Computed values

low-cristobalite SiO2 (101) facet terminated by single silanols at 4.9/nm², surface O atom (bonded to Si, and to Si of the adsorbate; 0.1 Å above the adsorbate-free surface's top heavy atom) beside the adsorbed product of the step O-SiH2(NEt2)* + N2O → O-SiH(NEt2)(OH)* + N2 (earlier: SiH2(NEt2)2 binds at O-H and loses NEt2 as HNEt2), adsorbed at an areal density of 0.61/nm² by PBEsol ΔSCF on r²SCAN+rVV10 geometries (remark: its lab check passed, but had no case like this; the product may have lower forms) → O 1s XPS peak position on a binding-energy scale zeroed at the adsorbate-free surface's vacuum level and calibrated with one measured line 537.87 eV, ΔBE(O 1s) vs. the substrate peak -0.08 eV